First-principles data

Task: estimate the HSE06 result for Zn2PI (space group I-42d).
Answer: calculated direct gap Eg^dir 2.85 eV

Task: estimate the r²SCAN result for the (101) Pb3SiO8 surface (space group Immm) (remark: perhaps lowered by a distortion).
Answer: surface energy per unit area 0.78 J/m2

Q: What does r2SCAN+U give for V6Cu11O26 (space group P-1)?
A: The crystal density is 4.82 g/cm^3 and the E_compound − E_competing phases is 11 meV atom⁻¹.
In experiments on V6Cu11O26 (P-1), the density is 4.776 g/cm³ (fingerite, from X-ray cell).

Q: What does r²SCAN give for Ru3Sc5 (space group P6_3/mcm)?
A: The net spin moment is 0.00 Bohr magnetons per atom.

Q: What does r2SCAN+rVV10 give for Mn3CuCl8 (space group C2/m)?
A: The crystal density is 3.25 g/cm^3, the E_compound − E_competing phases is 20 meV atom⁻¹ and the energy of cohesion is 3.50 eV/atom.

Q: What does r²SCAN give for BeCu4Nd (space group P-6m2)?
A: The volume per atom is 14.6 Å^3/atom.

Task: estimate the r2SCAN+U result for UFeBa2O6 (space group Fm-3m).
Answer: bulk modulus B 146 GPa

Task: estimate the r²SCAN result for Tc2VSi (space group Fm-3m).
Answer: net spin moment 0.00 Bohr magnetons per atom